First-principles data

SnAuSb (space group P2$_{1}$3, No. 198), substitutional sulfur on the antimony site (S$_\text{Sb}$), 1-in-8 replacement by r2SCAN → energy of substitution -0.2 eV
coesite (SiO$_{2}$) by MS-B86bl (remark: doubtful: it includes the strain energy of another functional's geometry) → E$_{f}$ -2.7 eV atom⁻¹; vs observed: formation enthalpy -907.6 kJ/mol (coesite, 298 K, assessed for consistency with phase equilibria)